Calculated properties

According to PET-OMat-S (machine-learned potential), Ba$_3$Sb$_2$O$_8$ [R-3m, rhombohedral] (-1.2% biaxial strain parallel to (0001)) has a lowest optical phonon at the zone centre (negative if imaginary) of -45.51 cm⁻¹.
According to MACE-MPA-0 (machine-learned potential), V$_4$Mo$_3$ [R-3m, rhombohedral] has a lowest optical phonon at the zone centre (negative if imaginary) of 168.4 cm⁻¹.
At the GGA-PBEsol level, Ni$_2$AgGa [I4/mmm, tetragonal] shows a lowest optical phonon at the zone centre (negative if imaginary) of 144.6 cm⁻¹.
According to PET-OMat-S (machine-learned potential), L12 MnNi$_3$ (uniaxial [001] strain of +1%) has a lowest optical phonon at the zone centre (negative if imaginary) of 207.4 cm⁻¹.
At the GGA-PBEsol level, HfTiNbZn [P4mm, tetragonal] shows a lowest optical phonon at the zone centre (negative if imaginary) of 120.8 cm⁻¹, a resistivity from phonons at 300 K (in the basal plane) of 33.11 μΩ cm, a resistivity from phonons at 300 K (along c) of 69.36 μΩ cm, an electron-phonon coupling constant λ of 0.828 and an electrons' mean free path at 300 K of 2.317 nm.
According to AM05, ZrAgAl [P-6m2, hexagonal] has a lowest optical phonon at the zone centre (negative if imaginary) of 108.3 cm⁻¹.
According to r²SCAN, Ga$_2$AlSbAs$_2$ [Cm, monoclinic] has a lowest optical phonon at the zone centre (negative if imaginary) of 70.28 cm⁻¹, a mean lattice thermal conductivity at 300 K of 26.82 W/(m K) and a mean lattice thermal conductivity at 300 K with a single isotope of each element of 27.32 W/(m K).
According to GFN1-xTB (tight binding), wurtzite BP (uniaxial [11-20] strain of +0.8%) has a lowest optical phonon at the zone centre (negative if imaginary) of 191.2 cm⁻¹.
According to r²SCAN, Cu2MnSiS3Te [Cm] (remark: not the ground state) has a lowest optical phonon at the zone centre (negative if imaginary) of 60.00 cm⁻¹.
At the r²SCAN level, Ba2HfS4 [I4/mmm] (-2.25% biaxial strain in the (001) plane) shows a lowest optical phonon at the zone centre (negative if imaginary) of 62.70 cm⁻¹.
According to r²SCAN, CuAsS [P-3m1] has a lowest optical phonon at the zone centre (negative if imaginary) of 56.71 cm⁻¹.
According to GGA-PBEsol, chalcopyrite AgAlSe2 [I-42d] (+2% uniaxial strain along [100], other dimensions held) has a lowest optical phonon at the zone centre (negative if imaginary) of 28.12 cm⁻¹.
At the r²SCAN level, Cd$_2$HgZn$_3$O$_6$ [P3m1, trigonal] (in the Mg$_2$HgZn$_3$O$_6$ lattice) shows a lowest optical phonon at the zone centre (negative if imaginary) of -51.86 cm⁻¹.
According to r²SCAN, GeSiC$_2$ [P-4m2, tetragonal] (+2.4% biaxial strain parallel to (001)) has a lowest optical phonon at the zone centre (negative if imaginary) of 290.1 cm⁻¹, a mean lattice thermal conductivity at 300 K of 194.5 W/(m K), a lattice thermal conductivity across the c axis at 300 K of 213.4 W/(m K), a lattice thermal conductivity along the c axis at 300 K of 156.7 W/(m K) and a mean lattice thermal conductivity at 300 K with a single isotope of each element of 276.4 W/(m K).
According to HSE, MgGaAl [I4mm, tetragonal] has a lowest optical phonon at the zone centre (negative if imaginary) of 104.6 cm⁻¹.
At the GGA-PBEsol level, Pb2AsI [R-3m] shows a lowest optical phonon at the zone centre (negative if imaginary) of 52.09 cm⁻¹.